First-principles data

When an In atom (bonded to 5 O; to 4 O without the defect; 3.26 Å from the defect) at an O vacancy (charge +2; the missing O was bonded to 1 In and 2 Ga; nearest metals In at 1.9 Å, Ga at 2.0 Å, Ga at 2.6 Å, Ga at 2.7 Å and In at 3.3 Å) in amorphous In-Ga-O with In:Ga = 1:5 is calculated with DFT-r2SCAN (remark: not checked against measurements; a learned potential made the glass; includes a lasting rearrangement of the glass; without the cell's charged background, about 0.2 eV higher per unit of positive charge; with the core hole its sign may differ), the initial-state In 1s core-level shift (CLS) from the mean In binding energy in the defect-free film is 0.34 eV and the defect-induced initial-state shift in the In 1s binding energy of the same atom is 0.28 eV.

When H in an interstitial position (H<sub>i</sub>) in zinc-blende ZnSe (spin state with total moment 1 μB for defect charge 0 and 0 μB for defect charge -1) is calculated with DFT-r2SCAN (remark: one charge is never the lowest (negative U); one vibration describes it poorly; such values missed their lab check), the effective phonon energy ħΩ in charge state 0, along the 0/-1 configuration coordinate is 12 meV, the Huang–Rhys factor on the q = -1 potential energy surface, starting from the q = 0 structure is 51 and the effective phonon energy ħΩ in charge state -1, along the 0/-1 configuration coordinate is 19 meV.

We ran r2SCAN+rVV10 on the etch step (*O)SiF3 + FNO(g) → *ONO + SiF4(g) (FNO breaking the last Si-O back bond; once the site has reacted with 2 HF) on amorphous SiO<sub>2</sub> slab carrying 4.1 F atoms per nm² of surface (reaction site: Si, initial bonds to F: 1.56, 1.57 and 1.57 Å, to O: 1.60 Å, bond broken: 1.60 Å, cell area: 1.45 nm²) (remark: this method missed its lab check on barriers; a better way to the gas may need less; a lower path may exist; one patch of a glass that a learned potential made; one site of one small amorphous model; the surface is metastable, as it has a lower form) and found that its effective barrier (largest energy rise from an earlier to a later state along the pathway, including desorption) is 0.61 eV.

We ran ωB97M-V/C-PCM//B3LYP-D4 on the aqueous cleavage of the Ta-O bond of TaO(OH)2-OTaO(OH)2 (a cluster model of Ta2O5) by F⁻ (2 further explicit waters, etchant at 1 mol/L, a path on which the metal first binds the new group) (remark: this method missed its lab check; the change with temperature is unreliable; rough, as its top isn't a saddle; the metal has fewer neighbors than in many solids, so may react far more easily than its film; the metal may hold too few waters; ωB97M-V's barriers on metals are below measured ones; forms with a further bridge, which can be much lower, were left out) and found that its log10 of the pseudo-first-order Eyring rate constant per bond in s⁻¹ at 80 °C and 1 mol/L etchant is 4.6.

We ran DFT-r2SCAN on Hg at the Al position (Hg<sub>Al</sub>) in α-aluminium oxide (spin state with total moment 1 μB for defect charge 0 and 0 μB for defect charge -1) and found that its generalized coordinate change ΔQ, charge states 0/-1 is 3.75 amu^½ Å and its ΔR<sub>max</sub> between charge states 0 and -1 is 0.24 Å.

We ran r2SCAN+rVV10 on a gain peak (mostly the twist of CH2 bonded to C and Si) in the infrared difference spectrum (after less before, reacting groups only, field normal to the surface, 20 cm-1 line width) of the step Si-H* + Si(nPr)Cl3 → Si-Si(nPr)Cl2* + HCl on H-terminated Si(100)-(2×1) (one H per dimer atom) (computational cell 1.2 nm² in area) (remark: the product may have lower forms) and found that its harmonic frequency ω is 1224 1/cm.

We ran harmonic transition-state theory on optB88-vdW//rev-vdW-DF2 on the reaction SiH3CH3* → SiH2CH3* + H* on Si-terminated CoSi2(111) precovered with 2.7 Me-amd per nm² (1.49 nm² cell, Me-amd: N,N'-dimethylacetamidinate) (remark: the same calculation in rev-vdW-DF2 missed its lab check on clean surfaces' barriers; an adsorbed state may be short-lived; the layer rearranges into a lower form than its reference; the layer has a lower arrangement that the search missed; counts from the reactant's rearranged layer; the top may be too high, as its layer is in a higher form than the reactant's) and found that its log10 of the reverse rate coefficient in s⁻¹ per surface site at 300 °C, for unit coverages of the reacting species is -2.9.

When a Zn atom (bonded to 2 O at 2.00 to 2.15 Å and 1 Al at 2.77 Å; 1.2 Å from the defect's centre; 0.6 Å into the amorphous InGaZn4O7 from the interface) at an O vacancy (charge 0; 0.1 Å into the amorphous Al2O3 from the interface) in a stack of amorphous Al2O3 on amorphous InGaZn4O7 is calculated with HSE06 ΔSCF (remark: atoms' shifts narrowly missed their lab check; one small model of the interface; includes a wider rearrangement of the stack), the zinc 2p binding energy minus its average over the interior of the amorphous InGaZn<sub>4</sub>O<sub>7</sub> lacking the defect is 0.01 eV.